DFT results

Calculations on a free-standing (111) slab of monoclinic (P21/c) Hf0.5Zr0.5O2 with 5 cation layers (Hf/Zr alternating plane by plane, after adsorption of 4 HF per side per 49 Å² cell) with r²SCAN+rVV10 (remark: not checked against measurements; sensitive to the arrangement of H) yield a mean d(M–O_4c) on the higher-E_vac face of 2.19 angstrom, an average partial charge (Bader) of O with cation coordination number 4 at the higher-vacuum-level termination of -1.35 e, an average bond length d of OH with 2 cation neighbors on the higher-vacuum-level side of 2.12 angstrom, an average Bader charge of OH bonded to 2 cations on the surface with the higher vacuum level of -0.64 e, an average bond length d of OH with 3 cation neighbors on the higher-vacuum-level side of 2.24 angstrom and an average Bader charge of OH bonded to 3 cations on the surface with the higher vacuum level of -0.67 e. Calculations on a Pca2_1 ZrO2 (100) slab in vacuum (6 cation layers) (c as the polar axis, uptake of 2 NH3 per surface in a 26 Å² cell) with r²SCAN+rVV10 (remark: not checked against measurements) yield an average bond length d_avg of surface O coordinated to 4 metal atoms of 2.26 angstrom and an avg. Bader charge of surface O (CN = 4) of -1.36 e. With r²SCAN+rVV10, we obtain for a free-standing (111) film of 5 cation layers cut from polar orthorhombic (Pca21) HfO2 (polar axis c, with 3 NH3 taken up on each face per 45 Å² cell) (remark: not checked against measurements) a mean M–(μ_4-O) bond distance on the face with positive bound charge of 2.19 angstrom and a mean Bader charge qB of μ_4-O at the surface on the positive side of the polarization of -1.35 e. With r²SCAN+rVV10, we obtain for a free-standing (100) film of 8 cation layers cut from rock salt (Fm-3m) MgO (2×2 cell, with 4 HF taken up on each face per 35 Å² cell) (remark: not checked against measurements; it may have no barrier to the lower form; sensitive to the arrangement of H; only metastable) an average bond length of 4-fold coordinated O at the surface with the lower vacuum level of 2.00 angstrom, a ⟨q_Bader⟩ of O bound to 4 cations at the lower-E_vac surface of -1.58 e, an average bond length of 5-fold coordinated O at the surface with the lower vacuum level of 2.08 angstrom, a ⟨q_Bader⟩ of O bound to 5 cations at the lower-E_vac surface of -1.64 e, an average cation–H2O bond length for H2O coordinated to 1 cation on the lower-vacuum-level face of 2.03 angstrom and an average net Bader charge of H2O with 1 cation neighbor at the lower-vacuum-level surface of -0.04 e.